Computed values

1. MnIn2O4 (Fd-3m, #227), temperature: 300 K: r²SCAN+U median free path (heat carriers) 210 nm, median speed (heat carriers) 2.9 km/s, median lifetime (heat carriers) 53 ps
2. AgBiZrS4 (Imma), at 300 K: r2SCAN cubic forces at classical thermal displacements percent of harmonic 21, four phonon percent of heat carrying phonons scattering 14, tunnelling percent of conductivity 13
3. Cu3(PO4)F3 (R3, #146): r2SCAN isochoric specific heat at 298 K 0.598 J/(g K)
4. PON (Cc, #9), mobile holes (h⁺): HSE06+SOC Seebeck coefficient at 600 K (doping 1e+18 per cm³) 691 μV/K, Seebeck coefficient at 600 K (doping 1e+19 per cm³) 493 μV/K, Seebeck coefficient at 600 K (doping 1e+20 per cm³) 301 μV/K, Seebeck coefficient at 600 K (doping 1e+21 per cm³) 145 μV/K
5. Ba3SrBiO6 (R-3, #148): r2SCAN energy above hull 7 meV/atom, cohesive energy 4.94 eV/atom, density 6.56 g/cm³, formation energy with spin-orbit coupling -2.421 eV/atom
6. Li3VO4·6H2O (R3, #146): r2SCAN mean phonon frequency (Li) 393 cm-1, mean phonon frequency (V) 411 cm-1, mean phonon frequency (O) 404 cm-1, mean phonon frequency (H) 1672 cm-1
7. Ba2CaSi4B2O14 (I-42m): r2SCAN mean phonon frequency (Ba) 95 cm-1, mean phonon frequency (Ca) 231 cm-1, mean phonon frequency (Si) 602 cm-1, mean phonon frequency (B) 834 cm-1, mean phonon frequency (O) 523 cm-1
8. NaSn(C2O4)F·H2O (P-1, #2): r²SCAN+rVV10 rms displacement at 298 K (H, a) 0.192 Å, rms displacement at 298 K (H, b) 0.225 Å, rms displacement at 298 K (H, c) 0.176 Å, rms displacement at 298 K (C, a) 0.111 Å, rms displacement at 298 K (C, b) 0.147 Å, rms displacement at 298 K (C, c) 0.122 Å